First-principles data

- reaction Ti(cyclo[CCHCHCHCH])Cl3* → TiCl3* + cyclo[CCHCHCHCH]* on Si-terminated C54-TiSi2(111): harmonic transition-state theory on RPBE//rev-vdW-DF2 (remark: the surface itself rearranges) log10(k_rev/s⁻¹) at 300 °C, per site at unit coverages 5.7
- reaction of adsorbed H₂ with adsorbed F to give adsorbed HF and adsorbed H on the Al-terminated (100) surface of RuAl: harmonic transition-state theory on r2SCAN+rVV10//rev-vdW-DF2 (remark: the same calculation in rev-vdW-DF2 missed its lab check on barriers; a lower minimum than the products' lies just after the saddle) log10(k_rev/s⁻¹) at 300 °C, per site at unit coverages 13.1
- RuOF* → RuO* + F* on Ru(0001) already carrying 23.6 × 10¹⁴ B adatoms/cm², 1.02 nm² cell: harmonic transition-state theory on r2SCAN+rVV10//rev-vdW-DF2 (remark: the same calculation in rev-vdW-DF2 missed its lab check on clean surfaces' barriers; the surface itself rearranges; the layer rearranges into a lower form than its reference; the layer has a lower arrangement that the search missed; the search may have missed a lower arrangement of the layer; only an estimate, as no saddle converged) log10(k_rev/s⁻¹) at 300 °C, per site at unit coverages 4.1
- splitting of chemisorbed SiClI into adsorbed SiCl and an iodine adatom on Si-terminated MoSi₂(112) with the tetragonal structure: harmonic transition-state theory on rev-vdW-DF2 (remark: this method missed its lab check on barriers; the surface itself rearranges) log10(k_rev/s⁻¹) at 300 °C, per site at unit coverages 9.1
- CH₂CNCH₂* → CH₂N* + CH₂C* on Al-terminated θ-CuAl₂(001): harmonic transition-state theory on RPBE//rev-vdW-DF2 (remark: the barrier may be too low, as DFT didn't follow the whole path) log10(k_rev/s⁻¹) at 300 °C, per site at unit coverages 3.9
- reaction Ti(CH3CH(CH3)O)2* → Ti(CH3CH(CH3)O)(CH3C(CH3)O)* + H* on Al-terminated Al3Ti(110): harmonic transition-state theory on optB88-vdW//rev-vdW-DF2 (remark: the same calculation in rev-vdW-DF2 missed its lab check on barriers; the program warned about an electronic state; the barrier may be too low, as DFT didn't follow the whole path) log10(k_rev/s⁻¹) at 300 °C, per site at unit coverages 10.3
- the reaction SiF2CH3* → SiFCH3* + F* on Si-terminated TaSi2(10-12): harmonic transition-state theory on RPBE//rev-vdW-DF2 (remark: the saddle has no imaginary mode on a rigid slab; a lower minimum than the products' lies just after the saddle) log10(k_rev/s⁻¹) at 300 °C, per site at unit coverages 12.6
- decomposition of adsorbed MoO₂(NH₃)Br to adsorbed MoO₂Br and NH₃ over the Mo/N-terminated (001) surface of β-Mo₂N: harmonic transition-state theory on RPBE//rev-vdW-DF2 (remark: the program warned about an electronic state) log10(k_rev/s⁻¹) at 300 °C, per site at unit coverages 6.2
- reaction cyclo[C(CCH)CCHCHCH]* → cyclo[C(C)CCHCHCH]* + CH* on Ni/Si-terminated NiSi(111): harmonic transition-state theory on rev-vdW-DF2 (remark: this method missed its lab check on barriers; the surface itself rearranges; a much lower path may exist) log10(k_rev/s⁻¹) at 300 °C, per site at unit coverages -0.9
- elementary step SiH₂F* + * → SiH₂* + F* on Rh(211): harmonic transition-state theory on rev-vdW-DF2 (remark: this method missed its lab check on barriers; only an estimate, as no saddle converged) log10(k_rev/s⁻¹) at 300 °C, per site at unit coverages 6.3
- splitting of chemisorbed WO₂I₂ into adsorbed WO₂I and an iodine adatom on Si-terminated WSi₂(112) with the tetragonal structure: harmonic transition-state theory on rev-vdW-DF2 (remark: this method missed its lab check on barriers; the saddle is mainly another motion than the bond's breaking) log10(k_rev/s⁻¹) at 300 °C, per site at unit coverages 2.7, log10 of the reactive sticking coefficient at 300 °C 0.0
- the reaction cyclo[C(CH3)(SiCl)CHCHCHCH]* → (MeCp)* + SiCl* on Si-terminated PtSi(011) (axes b < a < c): harmonic transition-state theory on RPBE//rev-vdW-DF2 (remark: no saddle, as the path falls straight to the products) log10(k_rev/s⁻¹) at 300 °C, per site at unit coverages 6.2
- the reaction Co(CO)* → Co* + CO* on Co/Si-terminated CoSi(100) precovered with 13.7 Si per nm², 1.17 nm² cell: harmonic transition-state theory on r2SCAN+rVV10//rev-vdW-DF2 (remark: the same calculation in rev-vdW-DF2 missed its lab check on clean surfaces' barriers; an adsorbed state may be short-lived; the barrier may be too high, as the path starts above the reactants' lowest state; the saddle has no imaginary mode on a rigid slab; the slab's lower magnetic state isn't used) log10(k_rev/s⁻¹) at 300 °C, per site at unit coverages 9.9
- reaction of adsorbed Zn(C₂H₅)₂ with adsorbed MoF₆ to form adsorbed Zn(C₂H₅)₂F and MoF₅ on Mo(110): harmonic transition-state theory on rev-vdW-DF2 (remark: this method missed its lab check on barriers; a bond is so stretched that an adsorbate may be little more than its pieces; the path may rise further; only an estimate, as no saddle converged; further bonds break past the saddle) log10(k_rev/s⁻¹) at 300 °C, per site at unit coverages -3.0
- SiO(ads) → O(ads) + Si(ads) on δ-Ni₂Si(100) (Ni-terminated, cell axes b < a < c): harmonic transition-state theory on rev-vdW-DF2 (remark: this method missed its lab check on barriers; the surface itself rearranges) log10(k_rev/s⁻¹) at 300 °C, per site at unit coverages 8.5
- reaction of adsorbed Al(CH₃)₂ with adsorbed WF₆ to form adsorbed Al(CH₃)₂F and WF₅ on W(110): harmonic transition-state theory on r2SCAN+rVV10//rev-vdW-DF2 (remark: the same calculation in rev-vdW-DF2 missed its lab check on barriers; a bond is so stretched that an adsorbate may be little more than its pieces; only an estimate, as no saddle converged) log10(k_rev/s⁻¹) at 300 °C, per site at unit coverages -10.2
- reaction Ni(CH2CHCH2)(Cp)* → Ni(cyclo[CCHCHCHCH])(CH2CHCH2)* + H* on Al/Ni-terminated NiAl(110): harmonic transition-state theory on RPBE//rev-vdW-DF2 log10(k_rev/s⁻¹) at 300 °C, per site at unit coverages 2.7, log10 of the reactive sticking coefficient at 300 °C -17.1
- conversion of adsorbed TaCl₅ and adsorbed AlCl₃ into adsorbed AlCl₄ and adsorbed TaCl₄ on Al-terminated Al₃Ta(110): harmonic transition-state theory on optB88-vdW//rev-vdW-DF2 (remark: the same calculation in rev-vdW-DF2 missed its lab check on barriers; the program warned about an electronic state; close to its periodic image, so may depend on the cell's size; the barrier may be too low, as DFT didn't follow the whole path) log10(k_rev/s⁻¹) at 300 °C, per site at unit coverages 0.1
- elementary step Al(CH₃)₃I* → Al(CH₃)₂I* + CH₃* on Al₃Sc(111) with mixed Al/Sc termination: harmonic transition-state theory on RPBE//rev-vdW-DF2 (remark: no saddle, as the path falls straight to the products) log10(k_rev/s⁻¹) at 300 °C, per site at unit coverages 6.5
- SiH₂SiH₂* → 2 SiH₂* on Si-terminated CoSi₂(111): harmonic transition-state theory on optB88-vdW//rev-vdW-DF2 (remark: the same calculation in rev-vdW-DF2 missed its lab check on barriers; no saddle was found on the path) log10(k_rev/s⁻¹) at 300 °C, per site at unit coverages 12.3
- the reaction CH3CH(CH3)CH3* → CH3C(CH3)CH3* + H* on N/Ti-terminated TiN(100): harmonic transition-state theory on RPBE//rev-vdW-DF2 log10(k_rev/s⁻¹) at 300 °C, per site at unit coverages 7.0, log10 of the reactive sticking coefficient at 300 °C -22.8
- the reaction AlFI* → AlF* + I* on Al/Co-terminated CoAl(110): harmonic transition-state theory on RPBE//rev-vdW-DF2 log10(k_rev/s⁻¹) at 300 °C, per site at unit coverages 9.5
- the reaction AlHI* → AlH* + I* on Cu(111): harmonic transition-state theory on r2SCAN+rVV10//rev-vdW-DF2 (remark: the same calculation in rev-vdW-DF2 missed its lab check on barriers) log10(k_rev/s⁻¹) at 300 °C, per site at unit coverages 11.4
- SiCl₃I_ad → SiCl₂I_ad + Cl_ad on IrSi (011) (Si-terminated, axes b < a < c): harmonic transition-state theory on RPBE//rev-vdW-DF2 (remark: further bonds break past the saddle) log10(k_rev/s⁻¹) at 300 °C, per site at unit coverages -8.6, log10 of the reactive sticking coefficient at 300 °C -15.4